First-principles data

Q: What does EV93 give for brannerite UTi₂O₆(010) surface (5.6-Å-thick slab) (remark: doubtful)?
A: The D(E) averaged from about 0.2 eV below to about 0.2 eV above E_F is 0.374 states/eV per atom and the spin polarisation in the vicinity of the Fermi level is 96.71 %.

Q: What does HSE06 give for the (11-20) surface of Au2CuSn3 [P6322] (7.4 Å film) (remark: doubtful)?
A: The D(E) averaged from about 0.2 eV below to about 0.2 eV above E_F is 0.482 states/eV per atom.

Task: estimate the r2SCAN result for the (110) surface of MgV2Rh3 [P4/mmm] (8.0 Å film) (remark: doubtful).
Answer: D(E) averaged from about 0.2 eV below to about 0.2 eV above E_F 0.886 states/eV per atom

Q: What does HISS+SOC give for a slab model of the (001) surface of AuIn (approx. thickness 13 Å, Ag instead of the outermost In)?
A: The D(E) averaged from about 0.2 eV below to about 0.2 eV above E_F is 0.251 states/eV per atom.

Task: estimate the PBEsol result for BaGa₂Si₂(110) surface [Cmcm] (11.9-Å-thick slab) (remark: doubtful).
Answer: D(E) averaged from about 0.2 eV below to about 0.2 eV above E_F 0.312 states/eV per atom

Task: estimate the r2SCAN result for Mg₅Y(101) surface [P4/mmm] (13.3-Å-thick slab).
Answer: D(E) averaged from about 0.2 eV below to about 0.2 eV above E_F 0.693 states/eV per atom

Task: estimate the r2SCAN result for a (100) film of Y2Zn2Al (about 10 Å thick (on the ordered crystal's own axes), with Sc for the outermost Y).
Answer: D(E) averaged from about 0.2 eV below to about 0.2 eV above E_F 0.875 states/eV per atom

Q: What does SOGGA give for a (110) film of MnCoPtGa (about 8 Å thick, with Ir for the outermost Co)?
A: The D(E) averaged from about 0.2 eV below to about 0.2 eV above E_F is 0.546 states/eV per atom, the spin polarisation in the vicinity of the Fermi level is 7.77 % and the largest on-site spin moment is 3.661 Bohr magnetons.

Task: estimate the PBEsol result for a slab model of the (100) surface of MgRh₂Zn₂ (roughly 14 angstroms thick, using the ordered phase's crystallographic axes).
Answer: D(E) averaged from about 0.2 eV below to about 0.2 eV above E_F 0.461 states/eV per atom

Task: estimate the PBEsol result for Bi₃TeSe₃(010) surface [P2₁/m] (6.1-Å-thick slab).
Answer: D(E) averaged from about 0.2 eV below to about 0.2 eV above E_F 0.333 states/eV per atom

Q: What does LDA give for YGa₃(111) surface [Pm3̄m] (14.6-Å-thick slab)?
A: The D(E) averaged from about 0.2 eV below to about 0.2 eV above E_F is 0.374 states/eV per atom.

Q: What does HSE12 give for a slab model of the (110) surface of Ba₂Zn (approx. thickness 12 Å, Ca instead of the outermost Ba)?
A: The D(E) averaged from about 0.2 eV below to about 0.2 eV above E_F is 0.701 states/eV per atom.

Q: What does HSE06 give for Y₃IrPd₂Al₃(101̄0) surface [P6̄2m] (12.1-Å-thick slab)?
A: The D(E) averaged from about 0.2 eV below to about 0.2 eV above E_F is 0.553 states/eV per atom.

Q: What does rev-vdW-DF2 give for CaMgIn(100) surface [P4/nmm] (4.4-Å-thick slab)?
A: The D(E) averaged from about 0.2 eV below to about 0.2 eV above E_F is 0.758 states/eV per atom.

Q: What does PBEsol give for Ba₂IrO₃(001) surface [Immm] (13.3-Å-thick slab)?
A: The D(E) averaged from about 0.2 eV below to about 0.2 eV above E_F is 0.270 states/eV per atom.

Task: estimate the PBEsol result for HfCrP(101̄0) surface [P6̄2m] (11.4-Å-thick slab).
Answer: D(E) averaged from about 0.2 eV below to about 0.2 eV above E_F 0.727 states/eV per atom, spin polarisation in the vicinity of the Fermi level -19.40 % and largest on-site spin moment 1.824 Bohr magnetons